When Hf2 N3 Sc1 (P$\bar{3}$m1) is calculated with r²SCAN, the shear modulus is 183 GPa and the Young's modulus is 443 GPa.

When half-Heusler TaFeSb (F-43m) (temperature: 900, bands: hse06, carriers: holes, doping: 19) is calculated with strained cells' levels (r2SCAN, without spin-orbit coupling), the holes' deformation potential is 1.5 eV.

We ran r²SCAN on Mo3O7F2 (Cmcm) and found that its density is 4.31 g/cm³, its energy above competing phases is -25 meV/atom, its cohesive energy is 5.50 eV/atom and its states at Fermi level is 0.16 per eV per atom.

We ran r²SCAN on Fe1 Ni8 (C2/m) and found that its bulk modulus is 216 GPa.